First-principles data

formula	system	method	remark	log10(net TOF / s⁻¹) at 150 °C, without competing reactions	log10(net TOF / s⁻¹) at 250 °C, without competing reactions	log10(net TOF / s⁻¹) at 350 °C, without competing reactions
amorphous SiO2 with 4.1×10¹⁴ OH/cm²	reaction [C5H9O2]* + HfCl4 → Cl* + [C5H9O2]HfCl3 at a full inhibitor layer of pivalic acid (bound by tBuCOOH + OH* → C5H9O2* + H2O; 2.8 per nm²), 1.45 nm² periodic slab, gas held at 10 Pa	transition-state theory on optB88-vdW//r2SCAN+rVV10	not checked against measurements; a higher saddle may lie on the way; one patch of a glass that a learned potential made; the slab has a lower form; with estimated vibrations	-0.7	-0.4	-0.4